Computed values

We ran harmonic transition-state theory on r2SCAN+rVV10//rev-vdW-DF2 on the reaction Mo(CH2CHCH2)Cp(CO)2* → Mo(CH2CHCH2)(CO)2* + (Cp)* on Mo(110) precovered with 2.9 CH2CHCH2 per nm² (1.75 nm² cell) (remark: the same calculation in rev-vdW-DF2 missed its lab check on clean surfaces' barriers; the layer rearranges into a higher form than its reference, and a lower one may exist; an adsorbed state may be short-lived; the search may have missed a lower arrangement of the layer; a lower path may have been missed; only an estimate, as no saddle converged; may be too fast, as any rise to the separated fragments isn't counted; DFT didn't follow the whole path) and found that its log10 of the forward rate constant in s⁻¹ (200 °C) is -16.6, its log10 of the forward rate constant in s⁻¹ (300 °C) is -11.1 and its log10 of the forward rate constant in s⁻¹ (400 °C) is -7.2. We ran harmonic transition-state theory on rev-vdW-DF2 on decomposition of adsorbed CH₃CH to adsorbed CH₃ and adsorbed CH on the Ru(0001) surface (remark: this method missed its lab check on barriers) and found that its log10 of the forward rate constant in s⁻¹ (200 °C) is 3.3, its log10 of the forward rate constant in s⁻¹ (300 °C) is 5.0, its log10 of the forward rate constant in s⁻¹ (400 °C) is 6.3 and its log10 of the backward rate constant in s⁻¹ (300 °C, per site at unit coverages) is 0.3. When the reaction hfac* + HCOOH* → Hhfac* + HCOO* on Rh(111) (Hhfac: hexafluoroacetylacetone (enol), hfac: hexafluoroacetylacetonate) is calculated with harmonic transition-state theory on optB88-vdW//rev-vdW-DF2 (remark: the same calculation in rev-vdW-DF2 missed its lab check on barriers; a lower minimum lies just before the saddle), the log10 of the forward rate constant in s⁻¹ (200 °C, per site at unit coverages) is 13.0, the log10 of the forward rate constant in s⁻¹ (300 °C, per site at unit coverages) is 13.1 and the log10 of the forward rate constant in s⁻¹ (400 °C, per site at unit coverages) is 13.0.